DFT results

compound & space group & system & method & remark & highest optical phonon frequency at Γ [1/cm] \\
\hline
Ag$_{2}$CdI$_{4}$ (silver cadmium iodide) & I$\bar{4}$2m & +2.4% biaxial strain in the (100) plane & PET-OMat-S (machine-learned potential) & without LO-TO splitting & 130 \\